Computed values

[ωB97M-V/SMD//B3LYP-D4] first intermediate in the aqueous cleavage of the Si-Si bond of Si(OH)₃-Si(SiH₃)₃ (a cluster model of silicon) by F⁻, 3 further explicit waters, etchant at 1 mol/L, associative path; at this point: adduct: Si-Si Wiberg bond order (bond to the leaving group) = 0.81, central Si atomic charge (IAO) = 1.61 e, leaving-silicon IAO charge = -0.28 e, Si–F Wiberg index for the newly created bond = 0.44
[RPBE on r2SCAN geometries] TaN (tantalum nitride) (P6̄2m, No. 189), Zr_Ta, lowest of the nonequivalent sites, elemental-reference or zero-vacancy-energy bounds for the rich limits, equilibrium with other compounds disregarded (remark: not checked against measurements; may not be converged with the cell's size): dissolution energy of Zr from bulk Zr (Ta-rich) = -1.40 eV, dissolution energy of Zr from bulk Zr (N-rich) = -3.37 eV
[DD-PBE0 on HSE06 geometries] AlN (aluminum nitride), B_Al–Ga_Al, charge +1, spin 1/2, about C1 symmetry, nucleus: Al with 4 N at 1.86 to 1.88 Å, 1.88 Å from the atom with the most spin, the higher in isotropic coupling's size of 2 such (remark: the sign means little, as η is near 1): ²⁷Al quadrupolar coupling constant = -3.45 MHz
[rev-vdW-DF2] Ir(111) (clean surface), ordered monolayer of the alkyne C8H6 (R-C≡CH → RCC* + ½ H2, R = phenyl), packing density 4.49 molecules/nm², 2 per supercell: average number of bonds formed with the substrate = 4 per molecule, average C–Ir bond length (molecule–surface) = 2.06 Å
[r2SCAN] interstitial O near the interface of a-SiO₂ on a-InGaZnO₄ (interface model 2), 6.3 Å into the amorphous InGaZnO4 from interface 2, bonded to 1 Ga + 1 In + 1 Zn at charge +2, bonded to 1 Ga + 1 In + 1 Zn at charge -2 (remark: one site in one model; the defect moves or rebonds away from this site; the same calculation in HSE06 missed its lab check): U_eff (q = +1) = 0.34 eV
[transition-state theory on r2SCAN+rVV10 with PBEsol's prefactor] H/Ru(101̄0) (single adatom) (remark: this method missed its lab check on barriers; the slab's magnetism may be an artefact): rate constant k_hop(25 °C) per path, easiest direction = 2.8e+10 s⁻¹, rate constant k_hop(100 °C) per path, easiest direction = 9.5e+10 s⁻¹, rate constant k_hop(250 °C) per path, easiest direction = 3.9e+11 s⁻¹
[r2SCAN+rVV10] hydroxylated (101) face of α-cristobalite SiO₂ with 4.9 OH nm⁻² present as single silanols, band of the bend of OH bonded to Hf and Zn (mixed with the torsion of OH bonded to Hf; one mode per cell) at the reacting site after the step Hf-O-H* + ZnEt2 → Hf-O-ZnEt* + C2H6 (earlier: HfCl4 binds at O-H and loses Cl as HCl, then H2O replaces the grafted group's Cl with OH, releasing HCl (three times)), simulation cell of 1.6 nm² (remark: such values missed their lab check in r2SCAN+rVV10; the product may have lower forms; less sure, as it couples to atoms that were held): harmonic frequency = 368 cm-1, harmonic wavenumber with deuterium substituted for hydrogen = 299 cm-1
[r2SCAN] a-GaZnO (Ga:Zn = 5:1), O atom (bonded to 1 Ga and 2 Zn; 3.36 Å from the defect) at an O vacancy holding one H (charge -1; as H on metal; the missing O was bonded to 3 Ga and 1 Zn; nearest metals Ga at 1.6 Å, Ga at 1.7 Å, Ga at 2.3 Å, Zn at 2.6 Å and Ga at 3.4 Å) (remark: not checked against measurements; a learned potential made the glass; metals trap two of the electrons; without the cell's charged background, about 0.2 eV higher per unit of positive charge; with the core hole its sign may differ): initial-state chemical shift of the O 1s binding energy from its mean in the defect-free film = -0.46 eV, initial-state ΔBE(O 1s) vs. the same atom without the defect = 0.10 eV
[r2SCAN on HSE06 geometries] zinc-blende GaAs (F-43m), Si on As's site next to a vacancy of As, charge -1, spin 1/2, about C1 symmetry, nucleus: Ga with 3 As at 2.51 to 2.65 Å and 1 Ga at 2.90 Å, 3.57 Å from the atom with the most spin (remark: this charge is never the stable one): ∫(ρ↑ − ρ↓) dV over the atom's Voronoi cell = 0.041 electrons
[r2SCAN+rVV10] a Ga dangling bond (backed by three As) near the interface of Al2O3 on In0.5Ga0.5As(110), 1.2 Å into the In0.5Ga0.5As from interface 1, the upper (110) face of In0.5Ga0.5As against Al2O3, total charge 0, reaction: Ga-H + H′2 → Ga-H′ + HH′ (remark: one path at one site in one model; not checked against measurements): energy of the reaction's starting structure, taking the isolated uncharged passivated site plus H₂ in vacuum as zero = 0.48 eV, energy of the transition state with respect to a lone neutral passivated site and a free H₂ molecule = 1.20 eV, final-state energy relative to the isolated neutral passivated site and gas-phase H₂ = 0.00 eV
[r2SCAN] a-InZnO (In:Zn = 1:3), O atom (bonded to 4 Zn; 3.97 Å from the defect) at interstitial H (charge +1; as a hydroxyl; nearest metals Zn at 2.3 Å, Zn at 2.4 Å, Zn at 2.5 Å, Zn at 2.8 Å and In at 3.3 Å) (remark: such values missed their lab check; a learned potential made the glass; includes a lasting rearrangement of the glass): ¹⁷O quadrupolar coupling constant C_Q = 2.51 MHz, asymmetry ηQ of the quadrupole coupling tensor = 0.37
[r2SCAN+rVV10] Ca-W co-doped Pbcn HfO₂ (3.12 cat.% Ca, 3.12 cat.% W), 0 GPa, Hf₃₀CaWO₆₄ quasirandom supercell, single configuration (remark: not checked against measurements): short lattice constant of the pseudocubic cell = 4.904 Å, second-longest pseudocubic lattice parameter = 5.209 Å, longest edge of the pseudocubic cell = 5.719 Å
[G0W0@ωB97X-D3(BJ)//ωB97X-D3(BJ)] gaseous ZrClBr2, name: dibromochlorozirconium (remark: not checked against measurements): binding energy of occupied level 7, counted from the highest, with levels of like energy grouped = 12.7 eV, binding energy of occupied level 8, counted from the highest, with levels of like energy grouped = 13.4 eV, binding energy of occupied level 9, counted from the highest, with levels of like energy grouped = 23.8 eV, binding energy of occupied level 10, counted from the highest, with levels of like energy grouped = 24.7 eV, binding energy of occupied level 11, counted from the highest, with levels of like energy grouped = 38.0 eV, binding energy of occupied level 12, counted from the highest, with levels of like energy grouped = 38.6 eV
[G0W0@ωB97X-D3(BJ)//ωB97X-D3(BJ)] gaseous BF3(thf), name: trifluoro(tetrahydrofuran)boron: binding energy of occupied level 7, counted from the highest, with levels of like energy grouped = 14.9 eV, binding energy of occupied level 8, counted from the highest, with levels of like energy grouped = 15.4 eV, binding energy of occupied level 9, counted from the highest, with levels of like energy grouped = 16.0 eV, binding energy of occupied level 10, counted from the highest, with levels of like energy grouped = 16.3 eV, binding energy of occupied level 11, counted from the highest, with levels of like energy grouped = 16.6 eV, binding energy of occupied level 12, counted from the highest, with levels of like energy grouped = 17.6 eV
[LC-ωPBE-D3(BJ)/SMD//B3LYP-D4 with no outer waters] aqueous conversion of [Ce(H2PO2)(H2O)7]²⁺ (dodecahedral, doublet, ligand bound by 1 O) to [Ce(H2PO2)(H2O)6]²⁺ (pentagonal bipyramidal, doublet, ligand bound by 1 O), balanced by liquid water; ligand, in any protonation state: hypophosphite (remark: not checked against measurements): standard Gibbs energy difference (products − reactants) at 25 °C = 6.2 kJ/mol
[transition-state theory on HSE06-D3(BJ)//r2SCAN+rVV10] beta-Si₃N₄ (0001) surface, 6.0 NH₂/nm² + 6.0 NH/nm², reaction N-H* + CoCp(CO)2 → N-Co(CO)2* + CpH (first ligand exchange), surface supercell of 1.50 nm² (remark: r2SCAN+rVV10 missed its lab check on barriers): log10 of the rate coefficient in s⁻¹ for crossing the barrier out of the adsorbed state at 100 °C = -17.1, log10 of the rate coefficient in s⁻¹ for crossing the barrier out of the adsorbed state at 200 °C = -10.8, log10 of the rate coefficient in s⁻¹ for crossing the barrier out of the adsorbed state at 300 °C = -6.8, log10 of the rate coefficient in s⁻¹ for crossing the barrier out of the adsorbed state at 400 °C = -3.9
[BEEF-vdW on rev-vdW-DF2 geometries] bare Co(0001), ordered monolayer of the phosphonic acid C18H39O3P (R-PO(OH)2 → RPO3H* + ½ H2, R = octadecyl) (remark: this kind of calculation missed its lab check): optimal packing density among 3.17, 3.81 and 4.76 (lowest energy per molecule) = 4.76 molecules/nm²
[r2SCAN] MoC (molybdenum monocarbide) (P6̄m2, No. 187), vacancy-mediated Mn diffusion, substitutional on the Mo site, paired with V_Mo (remark: not checked against measurements): binding energy of the solute–vacancy pair (positive values mean binding) = 0.12 eV
[r2SCAN ΔSCF on r2SCAN+rVV10 geometries] bare Ge(100) slab with p(2×2) dimer buckling, surface Ge atom (bonded to 3 Ge, and to C of the adsorbate; 0.4 Å below the adsorbate-free surface's top heavy atom) beside intact adsorbed dicobalt hexacarbonyl tert-butylacetylene, 0.78 nm⁻² coverage (remark: its lab check passed, but had no case like this; partly dissociated, with a bond stretched by over 18%; a 3p hole stands in for the 3d one): Ge 3d5/2 core-level binding energy (CLBE, from the surface's pre-adsorption vacuum level, aligned to one measured peak) = 33.66 eV, Ge 3d5/2 core-level shift with respect to the substrate line = -0.14 eV, initial-state contribution to the Ge 3d5/2 core-level shift relative to the substrate peak = -0.17 eV, final-state contribution to the Ge 3d5/2 core-level shift relative to the substrate peak = 0.03 eV
[PBEsol on HSE06 geometries] rutile titanium dioxide, Tc_Ti, charge -2, spin 3/2, about Cs symmetry, nucleus: O with 2 Ti at 1.93 to 1.95 Å and 1 Tc at 2.00 Å, 2.0 Å from the atom with the most spin (remark: this charge is never the stable one): isotropic hyperfine interaction with the oxygen-17 nucleus = 1.09 MHz, anisotropic part b of the ¹⁷O hyperfine interaction (A∥ = a_iso + 2b) = 1.53 MHz, electric quadrupole interaction constant eQV_zz/h of O-17 = -2.10 MHz, ∫(ρ↑ − ρ↓) dV over the atom's Voronoi cell = 0.080 electrons
[harmonic transition-state theory on optB88-vdW//rev-vdW-DF2] reaction Ni(tmeda)Cl₂* + Al(CH₃)₂Cl* → Ni(tmeda)Cl* + Al(CH₃)₂Cl₂* on Al-terminated NiAl(100), tmeda: tetramethylethylenediamine (remark: the same calculation in rev-vdW-DF2 missed its lab check on barriers; the barrier may be far too high, as the path may not begin at the reactant's lowest pose): log10 k_fwd (s⁻¹ per site, unit coverages) at 200 °C = -1.1, log10 k_fwd (s⁻¹ per site, unit coverages) at 300 °C = 1.5, log10 k_fwd (s⁻¹ per site, unit coverages) at 400 °C = 3.3, lg(k_rev/s⁻¹) at 300 °C, site-normalised, unit coverages = 2.2
[binary-encounter-Bethe (BEB) theory on G0W0 levels//ωB97X-D3(BJ)] gaseous SnCl2(OMe), name: dichloro(methoxo)tin (remark: not checked against measurements): electron-impact total ionization cross section (TICS) at 10 eV = 0.0393 Å², electron-impact total ionization cross section (TICS) at 12 eV = 0.338 Å², electron-impact total ionization cross section (TICS) at 15 eV = 2.28 Å², electron-impact total ionization cross section (TICS) at 20 eV = 5.95 Å², electron-impact total ionization cross section (TICS) at 30 eV = 10.9 Å², electron-impact total ionization cross section (TICS) at 50 eV = 14.7 Å²
[r2SCAN] a-InZnO (In:Zn = 1:5), Zn atom (bonded to 4 O; 2.90 Å from the defect) at an O vacancy holding two H (charge +2; as one H on metal and a hydroxyl; the missing O was bonded to 4 Zn; nearest metals Zn at 1.7 Å, Zn at 2.0 Å, Zn at 2.2 Å, Zn at 2.6 Å and In at 3.1 Å) (remark: not checked against measurements; a learned potential made the glass; includes a lasting rearrangement of the glass; without the cell's charged background, about 0.2 eV higher per unit of positive charge; with the core hole its sign may differ): initial-state chemical shift of the Zn 1s binding energy from its mean in the defect-free film = 0.56 eV, initial-state ΔBE(Zn 1s) vs. the same atom without the defect = -0.01 eV
[RPBE//rev-vdW-DF2] the reaction Ti(CH3)2Cp2* → Ti(CH3)Cp2* + CH3* on Si-terminated C54-TiSi2(111) precovered with 2.8 (Cp) per nm², 1.82 nm² cell (remark: no saddle, and the path may rise further; the reactant is unbound in this method, so this means little): peak energy of the proposed reaction pathway with respect to the adsorbed reactant = 0.19 eV
[TASK on r2SCAN geometries] GaAlAs₂ (P-4m2) with a substitutional Si concentration of 3.4×10²⁰/cm³ (3.12% of Ga lattice sites), ordered alloy, neutral dopants in a periodic supercell, undoped r2SCAN lattice parameters, without SOC (remark: not checked against measurements): VBM shift upon doping, with host-core alignment = -0.019 eV, VBM spectral weight = 99 %, fraction of the valence band edge state on silicon = 0.1 %, host-core-aligned shift of the conduction band minimum (CBM) with doping = -0.071 eV, spectral weight PKm(k) of the conduction band edge state = 95 %, proportion of the CBM wavefunction residing on Si = 4.3 %
[rev-vdW-DF2] WCl₅ adsorbed on the clean Pt(111) surface, molecular adsorbate, areal density 0.94 nm⁻²: shortest W(adsorbate)-Pt(surface) bond length = 2.52 Å
[LAK on r2SCAN geometries] amorphous In-Ga oxide (In:Ga = 1:2), O atom (bonded to 2 In and 2 Ga; to 2 In and 1 Ga without the defect; 3.77 Å from the defect) at an O vacancy (charge +2; the missing O was bonded to 3 In and 1 Ga; nearest metals In at 2.3 Å, In at 2.3 Å, Ga at 2.5 Å, In at 2.9 Å and Ga at 3.6 Å) (remark: such values missed their lab check; a learned potential made the glass; includes a lasting rearrangement of the glass): ¹⁷O quadrupolar coupling constant C_Q = 2.92 MHz
[DD-r2SCAN] zinc-blende InP (F-43m), Mo on In's site, in its lowest form at each charge: elastic dipole P at charge +1, Fermi level at the valence band maximum, with Pij = P δij (positive for expansion of the host) = -3.1 eV
[LC-ωPBE-D3(BJ)/SMD//B3LYP-D4] the aqueous cleavage of the Si-O bond of Si(C(CH3)3)(OH)2-OSiH3 (a cluster model of a low-k film or a silane's monolayer) by HF, 3 further explicit waters, etchant at 1 mol/L, an alternative to the lowest path found, associative path (remark: this method missed its lab check): Gibbs free energy barrier at 25 °C (largest rise from the reactants or any preceding minimum) = 88.2 kJ/mol
[DD-PBE0 on HSE06 geometries] GaN (gallium nitride), Cd_Ga–Mg_Ga, charge 0, spin 1, about Cs symmetry, nucleus: Cd with 4 N at 2.12 to 2.21 Å, part of the defect, 2.21 Å from the atom with the most spin (remark: the isotropic part lacks core polarization): isotropic hyperfine parameter a(¹¹¹Cd) = 392 MHz, axial hyperfine parameter b of ¹¹¹Cd (defined by A∥ = a + 2b) = 20.1 MHz
[r2SCAN] Al₃Sc (scandium trialuminide) (Pm3̄m, No. 221), L1_2 phase, under uniaxial tensile stress along [210]: tensile modulus at low strain = 196 GPa
[HISS + transition-state theory with r2SCAN prefactors] interstitial H in amorphous In-Hf oxide (In:Hf = 5:1), 155-atom sample no. 5 (remark: a learned potential made the glass; the activation energy is too high, to judge by measurements on In-Ga-Zn oxides): lg(D / cm² s⁻¹) at 100 °C for q = +1 = -17.3, lg(D / cm² s⁻¹) at 200 °C for q = +1 = -13.8, lg(D / cm² s⁻¹) at 300 °C for q = +1 = -11.6, lg(D / cm² s⁻¹) at 400 °C for q = +1 = -10.0